First-principles data

Calculations on an In atom (neighbours O at 2.04, 2.06, 2.20 and 2.25 Å; nearest metal In at 3.26 Å; 2.31 Å from the defect) with the most spin in its sphere at an O vacancy (charge +1; the missing O was bonded to 3 In; nearest metals In at 2.1 Å, In at 2.3 Å, In at 2.5 Å, Ga at 3.2 Å and Zn at 3.6 Å) in low-density a-InGaZnO4 model with ρ = 4.75 g·cm⁻³ with HSE06 on r2SCAN geometries (remark: a learned potential made the glass; it may ionize in a larger cell; this form is never the stable one in HSE06) yield a site-projected s spin magnetisation (PAW sphere) of 0.060 electrons, a np↑ − np↓ within the atomic PAW sphere of 0.007 electrons and a d-orbital spin population in the atom's PAW sphere of 0.007 electrons.
Calculations on an O atom (neighbours Ga at 1.91 Å (which has 4 O), Ga at 1.96 Å (4 O), Ga at 1.99 Å (4 O); 2.26 Å from the defect) at an O vacancy holding one H (charge 0; as H on metal; the missing O was bonded to 3 Ga; nearest metals Ga at 1.8 Å, Ga at 2.0 Å, Ga at 2.6 Å, Ga at 2.7 Å and Ga at 3.0 Å) in a-Ga2O3 with LAK on r2SCAN geometries (remark: a learned potential made the glass; it may ionize in a larger cell; this form is never the stable one in HSE06) yield a site-projected s spin magnetisation (PAW sphere) of 0.021 electrons and a np↑ − np↓ within the atomic PAW sphere of 0.064 electrons.
Calculations on a Zn atom (neighbours O at 1.88, 1.93 and 2.00 Å; nearest metal Zn at 2.63 Å; 1.56 Å from the defect) at an O vacancy holding one H (charge 0; as H on metal; the missing O was bonded to 1 Ga and 3 Zn; nearest metals Zn at 1.6 Å, Zn at 1.7 Å, Zn at 1.8 Å, Zn at 3.5 Å and Zn at 3.5 Å) in amorphous multicomponent oxide with In, Ga and Zn cations in a mole ratio of 1:3:6 with HSE06 on r2SCAN geometries (remark: a learned potential made the glass; this form is never the stable one in HSE06) yield a site-projected s spin magnetisation (PAW sphere) of 0.016 electrons, a np↑ − np↓ within the atomic PAW sphere of 0.037 electrons and a d-orbital spin population in the atom's PAW sphere of 0.026 electrons.
Calculations on an O atom (neighbours Ga at 1.87 Å (which has 4 O), Zn at 1.99 Å (3 O), Ga at 2.10 Å (5 O), Zn at 2.18 Å (4 O); 3.2 Å from the defect) at an O vacancy (charge +1; the missing O was bonded to 1 Ga and 3 Zn; nearest metals Zn at 1.9 Å, Zn at 2.0 Å, Zn at 2.1 Å, Ga at 2.1 Å and Ga at 3.2 Å) in a-GaZnO (Ga:Zn = 1:1) with HSE06 on r2SCAN geometries (remark: a learned potential made the glass; this form is never the stable one in HSE06) yield a site-projected s spin magnetisation (PAW sphere) of 0.005 electrons and a np↑ − np↓ within the atomic PAW sphere of 0.036 electrons.
With DFT-r2SCAN, we obtain for an O atom (neighbours Ga at 1.81 Å (which has 3 O), Zn at 1.97 Å (4 O), In at 2.10 Å (6 O); 3.04 Å from the defect) at an O vacancy (charge +1; the missing O was bonded to 1 In, 1 Ga and 1 Zn; nearest metals Ga at 1.8 Å, Zn at 1.9 Å, In at 2.4 Å, Zn at 3.3 Å and Zn at 3.4 Å) in amorphous multicomponent oxide with In, Ga and Zn cations in a mole ratio of 2:1:2 (remark: a learned potential made the glass; this form is never the stable one in HSE06) a site-projected s spin magnetisation (PAW sphere) of 0.004 electrons and a np↑ − np↓ within the atomic PAW sphere of 0.049 electrons.
With HSE06 on r2SCAN geometries, we obtain for an In atom (neighbours O at 2.11, 2.13, 2.14, 2.17 and 2.30 Å; nearest metal In at 3.19 Å; 4.36 Å from the defect) at an O vacancy (charge +1; the missing O was bonded to 2 In and 1 Ga; nearest metals In at 1.7 Å, Ga at 2.0 Å, In at 2.3 Å, In at 3.0 Å and In at 3.4 Å) in amorphous multicomponent oxide with In, Ga and Zn cations in a mole ratio of 3:1:1 (remark: a learned potential made the glass; it may ionize in a larger cell; this form is never the stable one in HSE06) a site-projected s spin magnetisation (PAW sphere) of 0.004 electrons, a np↑ − np↓ within the atomic PAW sphere of 0.002 electrons and a d-orbital spin population in the atom's PAW sphere of 0.001 electrons.
Calculations on a Zn atom (neighbours O at 1.92, 1.93, 1.96 and 2.08 Å; nearest metal Zn at 2.78 Å; 3.02 Å from the defect) at interstitial H (charge 0; as H on metal; nearest metals In at 2.2 Å, Ga at 2.7 Å, Ga at 2.9 Å, Zn at 3.0 Å and Zn at 3.0 Å) in amorphous multicomponent oxide with In, Ga and Zn cations in a mole ratio of 1:3:2 with DFT-r2SCAN (remark: a learned potential made the glass; this form is never the stable one in HSE06) yield a site-projected s spin magnetisation (PAW sphere) of -0.001 electrons, a np↑ − np↓ within the atomic PAW sphere of -0.001 electrons and a d-orbital spin population in the atom's PAW sphere of 0.000 electrons.
Calculations on an In atom (neighbours O at 2.16, 2.18, 2.20, 2.20, 2.22 and 2.30 Å; nearest metal In at 3.18 Å; 5.02 Å from the defect) at an O vacancy holding one H (charge 0; as H on metal; the missing O was bonded to 3 In and 1 Ga; nearest metals Zn at 1.7 Å, Ga at 1.8 Å, In at 2.5 Å, Zn at 2.9 Å and Zn at 3.5 Å) in amorphous In-Ga-Zn oxide (In:Ga:Zn = 3:1:2) with DFT-r2SCAN (remark: a learned potential made the glass; this form is never the stable one in HSE06) yield a site-projected s spin magnetisation (PAW sphere) of 0.006 electrons, a np↑ − np↓ within the atomic PAW sphere of 0.004 electrons and a d-orbital spin population in the atom's PAW sphere of 0.001 electrons.